[PET-OMAD-S (machine-learned potential)] BNO4 (#82) (remark: without LO-TO splitting): highest optical phonon frequency at Γ = 973 1/cm